First-principles data

[r2SCAN meta-GGA] MgZnO2 (#123), substitutional aluminum impurity at the magnesium site, 1/8 substitution (remark: doubtful): ΔE_sub = 1.69 eV
[r2SCAN meta-GGA] InCu7O4 (#12), substitutional nitrogen impurity at the oxygen site (3-fold site), 1/8 substitution: ΔE_sub = 2.79 eV
[DFT (PBE)] C15 CaAl2, substitutional zinc impurity at the aluminum site, 1/16 substitution: ΔE_sub = 0.21 eV
[r2SCAN meta-GGA] In2Ga2AlSb5 (#160), substitutional cadmium impurity at the aluminum site, 1/4 substitution: ΔE_sub = 0.66 eV
[DFT (PBEsol)] TiNbCo3Al3 (R-3m), Ni substituting for Co, 1 in 12: ΔE_sub = -0.17 eV
[DFT (PBEsol)] PbAs2O6 (P-31m), Sn substituting for As, 1 in 6: ΔE_sub = 0.42 eV
[DFT (PBEsol)] CuPt-ordered InGaAs2 (R3m), Sn substituting for Ga, 1 in 7: ΔE_sub = 0.87 eV
[r2SCAN meta-GGA] SrPd2As2 (#139), substitutional barium impurity at the strontium site, 1/5 substitution: ΔE_sub = 0.11 eV
[PET-MAD-S 1.6 (machine-learned potential)] Ti (Fm-3m), Zn substituting for Ti, 1 in 27: ΔE_sub = -0.70 eV
[r2SCAN+rVV10] Hf2Sn2S7Te (#8), substitutional scandium impurity at the hafnium site, 1/4 substitution (remark: doubtful: it includes the strain energy of another functional's geometry): ΔE_sub = 0.28 eV
[MACE-MPA-0 (machine-learned potential)] SnSi3Ge4 (#25), substitutional carbon impurity at the germanium site (next to 2 Si and 2 Sn), 1/16 substitution: ΔE_sub = 1.41 eV
[DFT (PBE)] Cd4HgS5 (#8), substitutional chlorine impurity at the sulfur site (site 3 of 5), 1/15 substitution: ΔE_sub = 0.01 eV
[DFT-LDA] CuAu-ordered InGaP2 (P-4m2), S substituting for P, 1 in 16 (remark: doubtful: it includes the strain energy of another functional's geometry): ΔE_sub = 0.09 eV
[DFT (PBE)] Cs2RbTaO8 (I-42m), As substituting for O (7-fold site), 1 in 16 (remark: doubtful: it includes the strain energy of another functional's geometry): ΔE_sub = 2.03 eV
[DFT (PBE)] beta-Ag2Se, substitutional phosphorus impurity at the selenium site, 1/8 substitution: ΔE_sub = 0.98 eV
[PET-OMAD-S (machine-learned potential)] MoRe3S4Te4 (#160), substitutional arsenic impurity at the tellurium site (next to 3 Re), 1/8 substitution: ΔE_sub = 0.46 eV